First-principles data

- Sc3VRu4 (R-3m, rhombohedral): r2SCAN V–Ru nearest-neighbor distance 2.59 angstrom, Sc–Ru nearest-neighbor distance 2.60 angstrom
- MgZr3Zn2 (P4/mmm, tetragonal): r2SCAN mean Bader charge on zirconium atoms 0.49 e, mean Bader charge on zinc atoms -1.23 e
- YRh3C (Pm-3m, cubic): r2SCAN real permittivity ε′ at 633 nm 16, ε″(633 nm) 23
- LaCoNiAs2 (P4/nmm, tetragonal): r2SCAN La 5d orbital occupancy per atom 2.3, La 4f orbital occupancy per atom 0.2, band center ε_4f − EF of occupied La states -1.83 eV, Co 3d orbital occupancy per atom 7.9, band center ε_3d − EF of occupied Co states -1.66 eV, Ni 3d orbital occupancy per atom 8.8